We ran RPBE//r²SCAN+rVV10 on the reaction O-GaEt2* + H2O → O-GaEt(OH)* + C2H6 (co-reactant's ligand exchange; following O-H* + GaEt3 → O-GaEt2* + C2H6; the grafted Ga is bonded to one O and one OH of the surface) on hydroxylated wurtzite ZnO(0001) (5.6 bridging OH nm⁻²) (1.08 nm² surface cell) (remark: r2SCAN+rVV10 missed its lab check on barriers; a higher saddle may lie on the way; the barrier may be largely the molecule's release from another site; the polar slab has an unscreened field; the saddle covers only a later part of the step) and found that its energy barrier measured from the adsorbed state is 1.33 eV, its relative energy of the transition state (zero = separated reactants) is 0.54 eV and its Ea,rev (from adsorbed products) is 1.66 eV. When the reaction O-Si(SiCl3)Cl2* + NH3 → O-Si(SiCl3)Cl(NH2)* + HCl (co-reactant's ligand exchange; following O-H* + Si2Cl6 → O-Si(SiCl3)Cl2* + HCl; the grafted Si is bonded to one O of the surface; SiCl3 = trichlorosilyl) on α-cristobalite SiO2(101) surface with a single-silanol density of 4.9 nm⁻² (1.63 nm² surface cell) is calculated with HSE06-D3(BJ)//r²SCAN+rVV10 (remark: r2SCAN+rVV10 missed its lab check on barriers; the saddle covers only part of the step), the energy barrier measured from the adsorbed state is 0.69 eV, the relative energy of the transition state (zero = separated reactants) is -0.22 eV, the reverse barrier from an intermediate is 0.57 eV and the energetic span δE, max(Ej − Ei) with state j after state i, desorption included is 1.08 eV. When the reaction GeCl2(g) + H* → GeHCl2* (insertion in a surface bond) at a surface Ge atom on H-terminated Ge(110) (1.36 nm² surface cell) is calculated with ωB97M-V//r²SCAN+rVV10 (remark: not checked against measurements), the energy barrier measured from the adsorbed state is 1.31 eV, the relative energy of the transition state (zero = separated reactants) is 0.83 eV and the activation energy of the reverse reaction is 1.83 eV. We ran HSE06-D3(BJ)//r²SCAN+rVV10 on the reaction Si-H* + Si2H6 → Si-SiH3* + SiH4 on Si(110) covered by a monolayer of hydrogen (one atom bound to each uppermost Si) (1.25 nm² supercell) (remark: r2SCAN+rVV10 missed its lab check on barriers) and found that its reaction barrier from the adsorbed state is 2.31 eV and its ΔETS (vs. separated reactants) is 1.97 eV. We ran RPBE//r²SCAN+rVV10 on the etch step (*Si)2Si(OH)2 + H2O(g) → (*Si)Si(OH)3 + *SiH (H2O breaking the Si-Si back bond; once the site has reacted with 1 H2O) on (2×1) Si0.5Ge0.5(100) with one hydrogen atom chemisorbed on each atom of the surface dimers (central Si, starting bonds to O/O/Si/Si = 1.64/1.65/2.36/2.36 Å, dissociation of the 2.36 Å bond, 1.22 nm² per cell) (remark: r2SCAN+rVV10 missed its lab check on barriers; one random arrangement of the alloy) and found that its activation energy Ea with respect to the adsorbed reactant state is 1.42 eV, its transition state energy ETS referenced to the free reactants is 1.27 eV and its reverse barrier height is 1.64 eV. When the reaction O-H* + HfCp2Me2 → O-Hf(C5H5)2Me* + CH4 (HfCp2Me2 = bis(cyclopentadienyl)dimethylhafnium) on TiN(111) covered by a complete O layer continuing the N sublattice, with H on one third of the O atoms (0.93 nm² supercell) is calculated with r²SCAN+rVV10 (remark: this method missed its lab check on barriers; a higher saddle may lie on the way), the reaction barrier from the adsorbed state is 0.81 eV and the ΔETS (vs. separated reactants) is -0.21 eV. We ran r²SCAN+rVV10 on the etch step *Al + *NH2 + HF(g) + H2O(g) → *Al-F + H2O(g) + NH3(g) (HF turning NH2 into NH3, with H2O as the proton's relay) on AlN(10-10) with coadsorbed NH2 (one on each surface Al) and H (one on each surface N) (0.93 nm² surface cell) (remark: not checked against measurements) and found that its activation barrier (from an intermediate) is 0.32 eV, its transition state energy ETS referenced to the free reactants is -1.33 eV and its Ea,rev (from adsorbed products) is 0.31 eV. When the reaction OctSH → C8H17S* + H* (by S-H scission; OctSH = 1-octanethiol) on bare Cu(111) surface (1.48 nm² supercell) is calculated with r²SCAN+rVV10 (remark: this method missed its lab check on barriers), the reaction barrier from the adsorbed state is 0.49 eV and the ΔETS (vs. separated reactants) is -1.15 eV. We ran rev-vdW-DF2//r²SCAN+rVV10 on the reaction C4H12NSi* + H2O → C4H13NOSi + H* at a full inhibitor layer of bis(dimethylamino)dimethylsilane (bound by SiMe2(NMe2)2 + H* → SiC4H12N* + C2H7N; 1.8 per nm²) on non-crystalline Al2O3 with 7.2 surface OH groups per square nanometer (1.11 nm² supercell) (remark: r2SCAN+rVV10 missed its lab check on layers' densities and losses; a higher saddle may lie on the way; one patch of a glass that a learned potential made; the slab has a lower form) and found that its reaction barrier from the adsorbed state is 1.76 eV and its ΔETS (vs. separated reactants) is 1.06 eV. When the reaction SiH2* → SiH* + H* (decomposition of an adsorbed fragment; the group's H moves to a surface Si atom that is two bonds from its site) bridging the two atoms of one dimer (Si and Si) on otherwise clean Si(001)-2×1 with one P atom at the nearest like top-layer site not bonded to the site (2.36 nm² surface cell) is calculated with RPBE//r²SCAN+rVV10 (remark: r2SCAN+rVV10 missed its lab check on barriers), the reaction barrier is 0.76 eV and the activation energy of the reverse reaction is 0.87 eV. We ran r²SCAN+rVV10 on the reaction Hf(NMe2)3* → Hf(NMe2)2* + NMe2* (further dissociation; following Hf(NMe2)4 → Hf(NMe2)3* + NMe2*; the grafted Hf is bonded to three O of the surface) on anatase-TiO2 (101) surface without adsorbates (1.16 nm² surface cell) (remark: not checked against measurements) and found that its reaction barrier is 2.54 eV, its activation energy of the reverse reaction is 1.01 eV and its overall reaction barrier, maximum energy rise from any state to a subsequent state is 2.54 eV. When the etch step (*N)2SiF2 + HF(g) → (*N)SiF3 + *NH (HF breaking the Si-N back bond; once the site has reacted with 1 HF) on amorphous Si3N4 surface terminated with 4.3 NH2 and 4.3 NH per nm² (cleavage of the 1.73 Å bond of the Si initially coordinated by F at 1.59 and 1.61 Å and N at 1.73 and 1.75 Å, cell area 1.16 nm²) is calculated with HSE06-D3(BJ)//r²SCAN+rVV10 (remark: r2SCAN+rVV10 missed its lab check on barriers; its edge-sharing tetrahedra may be unusually reactive; one patch of a glass that a learned potential made; one site of one small amorphous model; the surface is metastable, as it has a lower form), the activation energy Ea with respect to the adsorbed reactant state is 1.31 eV, the transition state energy ETS referenced to the free reactants is 0.91 eV and the reverse barrier height is 0.98 eV. When the reaction N-H* + MoO2Cl2 → N-MoO2Cl* + HCl (first ligand exchange) on aminated monoclinic HfO2(001), with 3.8 bridging NH2 and 3.8 bridging OH per nm² (1.06 nm² surface cell) is calculated with ωB97M-V//r²SCAN+rVV10 (remark: r2SCAN+rVV10 missed its lab check on barriers; a higher saddle may lie on the way; a lower path may exist), the energy barrier measured from the adsorbed state is 1.72 eV, the relative energy of the transition state (zero = separated reactants) is -0.28 eV, the reverse barrier from an intermediate is 1.06 eV and the energetic span δE, max(Ej − Ei) with state j after state i, desorption included is 2.15 eV. When the reaction C6H15O3Si* + H2O → Si(nPr)(OMe)3 + OH* at a full inhibitor layer of trimethoxy(propyl)silane (bound by Si(nPr)(OMe)3 → SiC6H15O3* + ½ H2; 1.9 per nm²) on bare Ru(0001) (1.57 nm² cell) is calculated with RPBE//r²SCAN+rVV10 (remark: r2SCAN+rVV10 missed its lab check on layers' densities and losses), the reaction barrier from the adsorbed state is 0.84 eV, the ΔETS (vs. separated reactants) is 1.37 eV, the reaction energy to the adsorbed products, relative to the separated reactants is -0.21 eV, the net reaction energy with reactants and products at infinite separation is -1.83 eV and the gaseous product desorption energy is -1.62 eV. When the reaction EtOH → OEt* + H* (by O-H scission; EtOH = ethanol) on bare Pt(111) (1.07 nm² cell) is calculated with RPBE//r²SCAN+rVV10 (remark: r2SCAN+rVV10 missed its lab check on barriers; its electronic state is in doubt), the reaction barrier from the adsorbed state is 0.95 eV and the ΔETS (vs. separated reactants) is 1.13 eV. We ran rev-vdW-DF2//r²SCAN+rVV10 on the reaction O-H* + MoCl5 → O-MoCl4* + HCl at a full inhibitor layer of butylphosphonic acid (bound by BuPO3H2 + OH* → PC4H10O3* + H2O; 5.6 per nm²), less one molecule per cell, on Cu2O(100) with 5.6×10¹⁴ cm⁻² bridging OH (copper native oxide model) (1.43 nm² supercell) (remark: not checked against measurements; a higher saddle may lie on the way; a surface atom is drawn up, over an unknown barrier; an unconfirmed saddle; its electronic state is in doubt; the adsorbed precursor is ionized, so this holds only at about one per cell; the reference layer relaxed to a lower form) and found that its reaction barrier from the adsorbed state is 1.29 eV.